First-principles data

Q: What does DFT (r2SCAN) give for Ni substituting for Pd in B2 PdAl [Pm-3m] (1 in 16)?
A: The substitution energy E_sub is 0.63 eV.